YPd2Al in P6_3/mmc, no. 194, at 12 GPa; PET-OMAD-S (machine-learned potential); volume 16.7 A^3/atom
ScGaAl2N4 in Pm; MGGAC; harmonic average of the effective mass of holes over crystal directions 2.856 mₑ
CaRh2TlGe in I4mm, at 5 GPa; DFT-r2SCAN; volume 19.2 A^3/atom
Sc6NiPd2Zn3 in Cmmm, no. 65; DFT-r2SCAN; mass density 5.735 g/cm³; avg. NN distance rNN 2.814 angstrom; unit cell dimension a 4.656 angstrom; unit cell dimension b 13.97 angstrom; unit-cell parameter c 6.567 angstrom; average bond length from Ni to its 8 closest atoms 2.798 angstrom
Mg2V2O7 in C2/m; r2SCAN+D3(BJ) (remark: doubtful); effective mass of electrons 2.33 mₑ
ordered Sc0.4In0.6N in Imm2, no. 44; DD-r2SCANH; calculated band gap 2.20 eV
ordered Sn0.25Si0.75 in P2/m, no. 10; r2SCAN+SOC; volume 23.4 A^3/atom
TiPdAl in P-62m, no. 189; optB86b-vdW; formation enthalpy -0.64 eV per atom
Cr2IrRh in P4/mmm, no. 123; DFT-r2SCAN; density of electronic states g(E) within roughly 0.4 eV on either side of the Fermi level 0.963 states/eV per atom; largest normal-mode wavenumber at the simulation cell's Brillouin-zone center 247.6 cm-1
gallium tantalate (GaTaO4) in Cmmm, no. 65, +2% uniaxial strain along [010]; DFT-HSE06; calculated minimum direct energy gap 3.681 eV; energy relative to the unstrained structure 2.541 meV per atom; uniaxial stress σ (positive in tension) 4.010 GPa
Be4Br6ICl in P1, no. 1; LAK (remark: doubtful); harmonic average of the effective mass of holes over crystal directions 2.595 mₑ
CdHg2Zn2O5 in R3m, no. 160; SevenNet-0 (machine-learned potential); lowest optical phonon frequency at Γ (imaginary shown as negative) 17.05 cm-1
ScGe2SbS5 in Cm, no. 8; DFT-PBEsol; formation enthalpy -0.73 eV per atom
AgAlGeSe4 in I-4; DFT (LDA); formation enthalpy -0.43 eV per atom
CuNiCo4 in F-43m; r2SCAN+rVV10; net magnetic moment μ 1.38 Bohr magnetons per atom
Ca2CoZnO2Se2 in P3m1; DFT-r2SCAN (remark: not the ground state); lowest optical phonon frequency at Γ (imaginary shown as negative) 58.54 cm-1